DFT results

Crystal  Symmetry  Method  Largest sphere-integrated spin magnetic moment [μ_B]
MgTi2In4  I4/mmm  DFT-r2SCAN  0.70
Ag2 Cr2 P1 S6  C2/m  DFT-r2SCAN  2.58
Gd1 Ni2 Si2  I4/mmm  DFT-r2SCAN  7.10
B2 Ni1 O6 Sr2  C2/m  r²SCAN+U  1.73